According to r²SCAN, ScInN2 (space group P3m1) has a lattice constant a of 3.553 Å, a lattice constant c of 5.492 Å, a density of 5.193 g/cm³, a mean distance to the nearest neighbour of 2.123 Å, a shortest distance from In to its first shell of neighbours of 2.158 Å and a longest distance from In to its first shell of neighbours of 2.185 Å. According to GGA-PBEsol, ScAgSn (space group #216) has a lattice constant a of 6.425 Å, a density of 6.800 g/cm³ and a mean distance to the nearest neighbour of 2.782 Å. At the HSE level, ordered Cd₀.₄Zn₀.₆S₀.₂Se₀.₈ (space group #160) (-1.5% biaxial strain parallel to (112̄0)) shows a lattice constant a of 4.081 Å, a lattice constant c of 49.88 Å, a density of 5.252 g/cm³, a mean distance to the nearest neighbour of 2.449 Å, a shortest distance from S to its first shell of neighbours of 2.326 Å and a longest distance from S to its first shell of neighbours of 2.524 Å. According to r²SCAN, Pd₂CuZn (space group #2) has a lattice constant a of 2.793 Å, a lattice constant b of 4.442 Å, a lattice constant c of 4.778 Å, a density of 10.28 g/cm³, a mean distance to the nearest neighbour of 2.606 Å and a mean distance from Cu to its 12 nearest neighbours of 2.697 Å.